First-principles data

Compound & Symmetry & Case & Theory & Remark & Result \\
\hline
Sb6Se4Te5 & P-1 & neutral Se vacancy (6-fold site), 30-atom cell & r²SCAN+D3(BJ) & - & theoretical max. energy gap near E$_F$ 0.370 eV; theoretical energy separation between the highest filled and lowest empty states 0.370 eV \\
monoclinic Mo1 Ni3 Pt4 & C2/m & point defect $\mathrm{Co_{Ni}}$ (next to 4 Mo and 8 Pt), 1 out of 12 & PBEsol & doubtful: it relaxed to a cell whose proportions differ from the given one's by over 8% & substitution energy 0.06 eV \\
Hf4Ti3C3N4 & R3m & B substituting for C (site 3 of 3), 11.1% B & PBEsol & - & average DOS within approximately ±0.4 eV of the Fermi level 0.296 states/eV per atom \\
orthorhombic Ba1 Ga2 Ni1(001) slab & Cmcm & 7.1 Å thin film & HSE06 & - & average DOS within approximately ±0.2 eV of the Fermi level 0.433 states/eV per atom \\